Calculated properties

1. VRuFe4 [F-43m]: TM (remark: doubtful) density of states within about 0.2 eV of the Fermi level 1.194 states/eV per atom, spin polarisation near the Fermi level -22.65 %, largest spin moment on one atom 1.755 μB
2. Nb5Zn [P-62m], on the lattice of Zr5Zn: DFT-HSE06 density of states within about 0.2 eV of the Fermi level 0.980 states/eV per atom
3. rhombohedral Ga$_{3}$B$_{2}$P$_{3}$Sb$_{2}$ [R3m], (0001)-plane biaxial strain: +0.5%: DFT-r2SCAN density of states within about 0.2 eV of the Fermi level 0.100 states/eV per atom, energy relative to the unstrained cell 0.516 meV/atom, mean in-plane stress, positive in tension 0.887 GPa
4. orthorhombic Al$_{2}$CuIrW$_{2}$ [F222]: WC density of states within about 0.2 eV of the Fermi level 0.390 states/eV per atom
5. rhombohedral Ag$_{4}$SrSb$_{2}$ [R$\bar{3}$m], uniaxially strained by +3% along [11$\bar{2}$0]: DFT-r2SCAN density of states within about 0.2 eV of the Fermi level 0.112 states/eV per atom, energy relative to the unstrained cell 3.051 meV/atom, uniaxial stress, positive in tension 1.698 GPa
6. orthorhombic Zn$_{2}$AuCa$_{2}$ [Immm]: HISS density of states within about 0.2 eV of the Fermi level 0.469 states/eV per atom
7. trigonal RuNb$_{2}$ [P$\bar{3}$m1]: r2SCAN+rVV10 density of states within about 0.2 eV of the Fermi level 0.423 states/eV per atom
8. tetragonal GaCuMg [I4mm], fixed MgPdGa cell: DFT (LDA) density of states within about 0.2 eV of the Fermi level 0.334 states/eV per atom, mean Fermi velocity 9.369 10⁵ m/s
9. orthorhombic AlPd$_{2}$Mg$_{2}$ [Immm]: r2SCAN+SOC density of states within about 0.2 eV of the Fermi level 0.356 states/eV per atom
10. trigonal Zn$_{2}$Ni$_{2}$NbTi [P$\bar{3}$m1], uniaxially strained by -2% along [1$\bar{1}$00]: optB88-vdW density of states within about 0.2 eV of the Fermi level 0.458 states/eV per atom
11. hexagonal Ru$_{2}$Nb [P$\bar{6}$m2]: DFT (LDA) density of states within about 0.2 eV of the Fermi level 1.004 states/eV per atom
12. orthorhombic NiWB [Cmcm]: DFT-HSE06 density of states within about 0.2 eV of the Fermi level 0.361 states/eV per atom
13. hexagonal AlB$_{2}$ [P6/mmm]: DFT (LDA) density of states within about 0.2 eV of the Fermi level 0.121 states/eV per atom
14. orthorhombic Mo [Fddd]: DFT-HSE06 density of states within about 0.2 eV of the Fermi level 0.525 states/eV per atom, mean Fermi velocity 5.940 10⁵ m/s
15. orthorhombic Rh$_{2}$W [Cmcm]: DFT (LDA) density of states within about 0.2 eV of the Fermi level 0.798 states/eV per atom
16. tetragonal InPt$_{2}$Mg [I4/mmm]: optB88-vdW density of states within about 0.2 eV of the Fermi level 0.282 states/eV per atom, mean Fermi velocity 9.073 10⁵ m/s